First-principles data

Within r2SCAN+rVV10, the reaction WF6 → WF5* + F* (dissociative adsorption) on bare InP film surface, (110) orientation (1.47 nm² supercell) is found to have a ΔE_ZPE of the intrinsic activation barrier (adsorbed state → TS) of -0.03 eV, a ZPE correction to the apparent activation barrier, measured from the separated reactants of 0.00 eV, a ΔE_ZPE of adsorption, prior to reaction of 0.02 eV and a ΔZPE of reaction (separated reactants → product) of -0.03 eV.

H adsorbed on clean Co(0001), coverage 28.5 nm⁻² (0.63 nm² supercell) was studied in r2SCAN+rVV10 (remark: a lower structure may exist), where its mean Bader charge (added H bonded to 3 Co, in an hcp hollow) equals -0.31 e and its mean H-Co bond length (added H bonded to 3 Co, in an hcp hollow) equals 1.718 Å.

Within r2SCAN+rVV10, an O vacancy in the near-interface region of amorphous Al₂O₃ on a single WSe₂ layer (distance to interface 2 = 3.8 Å, in a-Al₂O₃, Al coordination number 3) (remark: one site in one model; shallow levels aren't counted; a lower structure may be missing) is found to have an equilibrium defect charge for any Fermi-level position within the band gap of monolayer WSe₂ of 2 e.

Within DFT (r2SCAN), a Si dangling bond (backed by two Si and one Ge) with added SH near the interface of HfO2/SiO2 on Si0.75Ge0.25(001) strained to Si (0.5 Å below interface 1 on the Si₀.₇₅Ge₀.₂₅ side, top SiO₂/Si₀.₇₅Ge₀.₂₅(001) interface) (remark: one site in one model; shallow levels aren't counted; a lower structure may be missing; its depth differs with its charge) is found to have a thermodynamically stable charge state for all Fermi levels in the Si₀.₇₅Ge₀.₂₅ gap of 0.00 e.

An O atom (in C5CrO5; bonded to C; accepting an H bond from O; one of 4 alike) of the adsorbed product of the step Cr(CO)6 → Cr(CO)5* + CO on α-cristobalite SiO₂(101) slab with single (Q3) silanols at a coverage of 4.9 nm⁻² (0.61 nm⁻² coverage) was studied in r2SCAN ΔSCF on r2SCAN+rVV10 geometries (remark: its lab check passed, but had no case like this; the product may have lower forms), where its E_B(O 1s) (adsorbate-free surface E_vac = 0, calibrated to one experimental line) equals 538.83 eV, its oxygen 1s core-electron binding energy shift (ΔCEBE) from the same level in the substrate equals 0.86 eV, its initial-state term of ΔE_B(O 1s) relative to the substrate line equals 1.56 eV and its final-state component of the O 1s CLS (referenced to the substrate line) equals -0.70 eV.

Within PBEsol on r2SCAN geometries, migration of the sodium interstitial in Ti₂CN (#141) (alloy with an ordered atomic arrangement) (remark: not checked against measurements) is found to have a 3D migration barrier of 0.65 eV and a highest saddle-point energy along the Na diffusion path relative to bulk Na of 10.64 eV.

A germanium dopant on an aluminum site adjacent to an oxygen vacancy in corundum (aluminium oxide) (overall spin moment 0 μB when the defect charge is -1, 1 μB when it is -2) was studied in DD-r2SCAN (remark: a lower electronic state was found; one vibration describes it poorly; such barriers missed their lab check, and real ones can be far lower), where its E_b (Marcus), electron capture, q = -1 equals 0.09 eV.

Within DD-PBE0 on HSE06 geometries, a mercury dopant on a silicon site in β-trisilicon tetranitride (charge -1, spin 1/2, about Cs symmetry, nucleus: Si with 4 N at 1.69 to 1.73 Å, 1.69 Å from the atom with the most spin) is found to have a spin-up minus spin-down electron count in the atom's Voronoi cell of 0.006 electrons.

Within DD-PBE0 on HSE06 geometries, a lanthanum dopant on a zirconium site adjacent to the hydrogen interstitial in monoclinic zirconium oxide (#14) (charge -1, spin 1/2, about C1 symmetry, nucleus: Zr with 7 O at 2.04 to 2.26 Å, 3.34 Å from the atom with the most spin) (remark: not checked against measurements; this charge is never the stable one) is found to have an e²qQ/h (⁹¹Zr) of -26.1 MHz.

Within G0W0@ωB97X-D3(BJ)//ωB97X-D3(BJ), gaseous BF2Cl (name: chlorodifluoroborane) (remark: not checked against measurements) is found to have an E_B of occupied level 8 (numbered from the HOMO, degenerate levels grouped) of 20.8 eV, an E_B of occupied level 9 (numbered from the HOMO, degenerate levels grouped) of 26.7 eV, an E_B of occupied level 10 (numbered from the HOMO, degenerate levels grouped) of 38.7 eV and an E_B of occupied level 11 (numbered from the HOMO, degenerate levels grouped) of 39.5 eV.

A hafnium dopant on an aluminum site adjacent to a hafnium dopant on an aluminum site in wurtzite aluminium nitride (#186) (charge 0, spin 1, about Cs symmetry, nucleus: Al with 4 N at 1.80 to 1.90 Å, 3.28 Å from the atom with the most spin) was studied in PBEsol on HSE06 geometries (remark: the ground state is unsure; the isotropic part lacks core polarization), where its a_iso(²⁷Al) equals 37.2 MHz and its ²⁷Al anisotropic hyperfine constant b (A∥ = a + 2b) equals 1.93 MHz.

Within DD-r2SCAN, an aluminum dopant on a hafnium site adjacent to a lanthanum dopant on a hafnium site in m-hafnium dioxide (lowest-energy structure taken separately for each charge) (remark: not checked against measurements) is found to have an algebraically smallest eigenvalue of P_ij, the elastic dipole tensor, in the -2 charge state with E_F at the valence-band edge (positive if the crystal expands) of 0.9 eV, an intermediate principal component of the defect elastic dipole in charge state -2, Fermi energy at the valence-band maximum, positive for a defect that expands the host of 11.5 eV and a most positive principal value of the elastic dipole tensor for charge state -2, Fermi level pinned at the VBM (positive for an expansive defect) of 26.8 eV.

Within PBEsol on r2SCAN+rVV10 geometries, perovskite CaTiO3 with 1 Zn for Ti and 2 Nb for Ti in 8 formula units (lowest arrangement found, stress-free, space group P1, pseudocubic axes a ≤ b ≤ c) (remark: not checked against measurements) is found to have a ⟨Z*_aa⟩ of Zn of 2.87 e, a mean Born charge of zinc in the b direction of 2.89 e, a mean Z*_cc(Zn) of 2.95 e, a ⟨Z*_aa⟩ of Nb of 7.02 e, a mean Born charge of niobium in the b direction of 7.09 e and a mean Z*_cc(Nb) of 7.87 e.

Within RPBE//rev-vdW-DF2, N adlayer on the Al-terminated Ni₂Al₃(101̄1) surface (supercell area of 1.21 nm²) (remark: not checked against measurements; lies above a mixture of thinner and denser layers in rev-vdW-DF2) is found to have an average formation energy per adsorbate with respect to N₂ gas, 6.6 adsorbates/nm² of -1.16 eV and an average formation energy per adsorbate with respect to N₂ gas, 8.3 adsorbates/nm² of -1.03 eV.

an O vacancy with added N near the interface of amorphous HfO2 on amorphous SiO2 (2.0 Å into the amorphous HfO2 from interface 1) was studied in hybrid DFT (HSE06) (remark: one site in one model; the defect moves or rebonds away from this site; a lower structure may be missing; the passivant doesn't stay bonded at the defect; an unsure charge correction; not checked against measurements), where its N binding energy with E_F at the valence band edge of a-HfO₂ (free-atom reference, positive = bound) equals 5.00 eV.

outward migration of atomic sulfur at the silicon-terminated (111) surface of CoSi₂ (2.0 S atoms/nm², from the most stable subsurface site within 2.58 Å of the surface to the most stable surface site) was studied in RPBE on rescaled rev-vdW-DF2 geometries (remark: not checked against measurements; the thin clean slab is slightly more stable with its upper planes slid; metastable, as a structure with a displaced host atom lies over 1 eV lower; a lower route may have been missed; the saddle leads to a state with a displaced host atom; not the effective barrier, as the route passes a lower minimum that would trap the atom), where its transition-state energy relative to the initial state, excluding zero-point energy equals 0.09 eV.

Within r2SCAN-D4//ωB97X-D3(BJ), the gas-phase conversion of RuOF₄ to RuO(CH₃O)F₃ via protonolysis by CH₃OH with release of HF (remark: the same calculation in ωB97M-V missed its lab check on activation energies) is found to have an activation enthalpy ΔH‡ at 298 K for the singlet pathway from isolated reactants of -28.5 kJ/mol.

Within r2SCAN-D4//ωB97X-D3(BJ), the gas-phase conversion of SiHF₃ to SiH₂F₂ via protonolysis by H₂ with release of HF (remark: the same calculation in ωB97M-V missed its lab check on activation energies) is found to have an activation enthalpy ΔH‡ at 298 K for the singlet pathway from isolated reactants of 243.9 kJ/mol.

Within B2GP-PLYP-D3(BJ)//ωB97X-D3(BJ), the gas-phase dissociative ionization e⁻ + PH(NEtMe)2 → P(NEtMe)2 + H⁺ + 2 e⁻ (remark: not checked against measurements) is found to have a thermochemical threshold E_th(0 K) of 16.73 eV.

The reaction Sn* + 2 Zn(CH3)2(g) → [2 Zn in Sn's place]* + Sn(CH3)4(g) at a top Sn atom (originally bonded to 5 O) on uncovered (110) surface of SnO₂ in the rutile structure (1.29 nm² supercell) was studied in r2SCAN+rVV10 (remark: not checked against measurements; sensitive to the slab's thickness), where its ΔE of the conversion reaction equals -1.96 eV.

A hydroxyl's O at interstitial H (charge -1; with two electrons trapped on metals) in amorphous phase of In-Ga-Zn-O with 5:1:6 cation stoichiometry was studied in LAK on r2SCAN geometries (remark: such values missed their lab check; a learned potential made the glass; most sites may ionize in a larger cell; some sites aren't minima in HSE06; most sites include a lasting rearrangement of the glass; most sites are probably less stable than at charge +1), where its ¹⁷O C_Q magnitude (mean of the 8 sites with 1 In and 1 Zn neighbors) equals 6.06 MHz and its ¹⁷O C_Q magnitude (mean of the 7 sites with 1 In and 2 Zn neighbors) equals 5.64 MHz.

Within LAK with a full core hole on r2SCAN geometries, an O atom (neighbours Ga at 1.87 Å (which has 4 O), Ga at 1.91 Å (4 O), Zn at 2.00 Å (4 O), Zn at 2.38 Å (5 O)) in amorphous Ga-Zn oxide (Ga:Zn = 1:2) (defect-free, quenched sample 2, 1 eV broadening, energy scale calibrated to ZnO's measured peak) (remark: not checked against measurements; a learned potential made the glass) is found to have a σ_peak (O K-edge absorption, 1st of 2 peaks) of 1.28 Mb and an absolute height of the 2nd of 2 peaks in the oxygen K-edge absorption spectrum of 0.97 Mb.

the bond scission CH₃CH(CH₃)OH(a) → CH₃C(CH₃)OH(a) + H(a) on Ru(0001) with an ethylbenzene adlayer of 1.3 molecules/nm² (1.59 nm² cell, PhEt: ethylbenzene) was studied in optB88-vdW//rev-vdW-DF2 (remark: the same calculation in rev-vdW-DF2 missed its lab check on clean surfaces' barriers; any barrier to entering the layer is left out), where its apparent activation energy relative to the gas-phase reactant equals -0.01 eV.

Cu-decorated Σ3 (111)[11̄0] STGB of BCC W (interstitially segregated, 5.75 solute atoms per square nanometre) was studied in r2SCAN + Landauer transport (remark: this method missed its lab check on pure metals' clean boundaries; may not be converged), where its increase in resistance-area product over the clean boundary equals -0.46 fΩ m², its specific resistance (resistance × area) equals 1.01 fΩ m², its electron reflection coefficient R (mean) equals 46.1 % and its area-normalized Landauer conductance equals 0.4555 ×10¹⁵ S/m².

Within DD-PBE0 on HSE06 geometries, the hydrogen interstitial adjacent to the hydrogen interstitial in cubic yttrium(III) oxide (#206) (charge -1, spin 1/2, about C3 symmetry, nucleus: Y with 6 O at 2.29 Å and 1 H at 2.49 Å, 2.49 Å from the atom with the most spin) (remark: this charge is never the stable one) is found to have a spin-up minus spin-down electron count in the atom's Voronoi cell of 0.001 electrons.

Within HSE06 ΔSCF, a Hf atom (bonded to 1 F at 1.95 Å and 5 O at 1.98 to 2.40 Å; bonded to the added F; 0.6 Å into the amorphous HfO2 from the interface) at an O vacancy with added 2 F (charge 0; 1.4 Å into the amorphous InGa3Zn2O8 from the interface) in a stack of amorphous HfO2 on amorphous InGa3Zn2O8 (remark: atoms' shifts narrowly missed their lab check; one small model of the interface; includes a wider rearrangement of the stack; the frozen core made Hf's shifts 21% too large in test molecules) is found to have a ΔBE(Hf 4f) vs. the interior mean of defect-free amorphous HfO₂ of 0.31 eV.

Within PBE0-D3(BJ) on r2SCAN+rVV10 geometries, the reaction In-O + H2S → In-SH + H-O of one molecule with one In-O bond in amorphous In2O3 (at one 2.14 Å bond picked as typical, with the attacked In bonded to 6 O, and the leaving O to 3 In at angles of 100° and 118° to the bond) (remark: a learned potential made the glass) is found to have a theoretical supercell bandgap at the Γ point prior to insertion of the molecule of 2.84 eV.

Within HISS, P on the Si site near the interface of HfO₂ on Si(001) (d = 8.5 Å into Si, interface 1: upper Si(001)/HfO₂) (remark: one site in one model; shallow levels aren't counted) is found to have a stable charge state throughout the Si band gap of 1 e.

Within ωB97X-D3(BJ), the gas-phase ligand exchange TaHF4 + AlH3 → TaH2F3 + AlH2F is found to have a Ta-H bond length in the first product (bond formed by the reaction) of 1.75 Å, a Ta-H Mayer BO (bond formed, product 1) of 0.97, a first product's Hirshfeld charge on tantalum of 0.84 e, a r(Al–F) for the bond formed in the second product of 1.66 Å, a Mayer bond index for the Al-F bond formed in the second product of 1.08 and a q_Hirshfeld(Al) in product 2 of 0.61 e.

Within r2SCAN+rVV10, the reaction GaCH3* → Ga* + CH3* (decomposition of an adsorbed fragment; the group's CH3 moves to a surface Ge atom that is two bonds from its site) bridging the two atoms of one dimer (Si and Si) on Si₀.₅Ge₀.₅(001)-(2×1) at the Si in-plane lattice parameter (ε = −2.0%), otherwise clean (2.36 nm² supercell) (remark: one random arrangement of the alloy; the surface rearranged as it relaxed) is found to have a formed C-Ge bond length in the final state (FS) of 1.97 Å.

Within r2SCAN + T-matrix and Boltzmann transport, Fe on In's site in ZnInGaO4 (R3m) (ordered model, neutral, 5 unpaired electrons, 1e20 defects/cm³, 300 K, relaxation-time approximation) (remark: this method missed its lab check; leaves out scattering by the defect's spin or reorientation; the real, disordered material conducts heat much less well) is found to have a cutoff phonon mean free path for 50% accumulation of κ_lat of 160 nm.

Within DD-PBE0 on r2SCAN geometries, an extra Ni atom in borophosphosilicate glass with three B and two P to 14 Si (Fermi level at mid-gap) (remark: not checked against measurements; the glass is a bond-switching model) is found to have a charge state with the lowest formation energy of 1 e.